- gallium mononitride in P6_3mc, PKA on the N sublattice, WZ, PKA coordinated by 4 Ga, 192 atoms, 0 K, [0.11 0.08 -0.19 -1] recoil, 10° to a PKA→bonded neighbor vector, impact parameter b = 0.3 Å for Ga 1.9 Å downrange, single run, E_PKA = 32.6 eV: PBEsol on r2SCAN geometries (remark: not checked against measurements) stored energy of the relaxed damage 7.40 eV
- gallium monophosphide in F-43m, PKA on the Ga sublattice, primary knock-on atom with 4 bonds to P, initial kinetic energy 11.9 eV, directed along [0.34 0.92 -1], 49° from head-on with a bonded neighbor, aimed 1.0 Å wide of the Ga atom 3.7 Å ahead, one 144-atom simulation at 0 K: RPBE on r2SCAN geometries (remark: not checked against measurements) stored energy of the relaxed damage 5.65 eV
- InGaAs2, recoiling In atom, CuAu-ordered zinc blende structure, bonded to 4 As, 144-atom cell at 0 K, kicked about 3° off [100], 56° from pointing at a bonded neighbour, on a line that passes 1.9 Å from the As atom 4.5 Å ahead, one trajectory after a recoil of 18.8 eV: r2SCAN meta-GGA (remark: not checked against measurements) stored energy of the relaxed damage 5.25 eV
- MoS2, recoiling Mo atom, 2H polytype, bonded to 6 S, 150-atom cell at 0 K, at r2SCAN+rVV10's lattice, kicked along [-0.32 1 -0.68 -0.47], 16° from pointing at a bonded neighbour, on a line that passes 0.7 Å from the S atom 2.3 Å ahead, one trajectory after a recoil of 22.6 eV: RPBE on r2SCAN geometries (remark: not checked against measurements) stored energy of the relaxed damage 5.85 eV
- diantimony tritelluride, PKA on the Te sublattice, tetradymite structure, recoil atom with 6 Sb bonds, 140-atom supercell at 0 K, r2SCAN+rVV10 equilibrium lattice, kicked along [0.61 -1 0.39 -0.08], 37° off the nearest bond, line of flight 1.6 Å from the Te atom 4.0 Å ahead, one trajectory, recoil energy 20.6 eV: PBEsol on r2SCAN geometries (remark: not checked against measurements) stored energy of the relaxed damage 1.71 eV
- carborundum in P6_3mc, PKA on the Si sublattice, 4H phase, one MD run in a 192-atom cell at 0 K, primary knock-on atom at one of the nonequivalent lattice sites with 4 carbon neighbours, launched with 42.8 eV roughly 3° from [000-1] and 68° from head-on with a bonded atom, its line of flight missing the carbon atom 3.1 Å ahead by 0.2 Å: r2SCAN meta-GGA (remark: not checked against measurements) stored energy of the relaxed damage 6.54 eV
- aluminium arsenide in F-43m, PKA on the Al sublattice, E_PKA = 24.8 eV, single run, coordination 4 As, 144-atom box, 0 K, recoil angle ≈3° to [100] and 53° to a PKA-to-neighbor bond vector, impact parameter b = 1.8 Å for As 4.3 Å ahead: RPBE on r2SCAN geometries (remark: not checked against measurements) stored energy of the relaxed damage 5.62 eV
- boron nitride, PKA on the N sublattice, hexagonal BN structure, atom with 3 B neighbours, 192 atoms at 0 K, lattice from r2SCAN+rVV10, recoil direction [1 -0.27 -0.73 -0.74] (64° from a bond), passing 0.7 Å from the B atom 4.0 Å along the path, one run with a 29.7 eV recoil: HSE06 on r2SCAN geometries (remark: not checked against measurements) stored energy of the relaxed damage 9.42 eV
- InGaZnO4, recoiling O atom, layered, Ga/Zn-ordered structure, axes b < a < c, bonded to 3 In and 1 Zn, 182-atom cell at 0 K, kicked along [-0.74 1 -0.52], 51° from pointing at a bonded neighbour, on a line that passes 0.7 Å from the Ga atom 3.8 Å ahead, one trajectory after a recoil of 17.2 eV: PBEsol on r2SCAN geometries (remark: not checked against measurements; may depend on the k-points and the cell's size) stored energy of the relaxed damage 4.70 eV
- hafnium(IV) oxide, PKA on the O sublattice, 192-atom monoclinic baddeleyite cell at 0 K, a < b < c setting, β = 99°, struck atom bound to 3 Hf, knocked approximately 3° away from [100] and 34° away from a bonded neighbour, with the O atom 2.8 Å ahead lying 1.1 Å off the initial line of flight: r2SCAN molecular dynamics (remark: not checked against measurements) excess energy of the relaxed damaged cell over the undamaged cell following a recoil of 27.1 eV 4.92 eV, excess energy of the relaxed damaged cell over the undamaged cell following a recoil of 29.7 eV 4.92 eV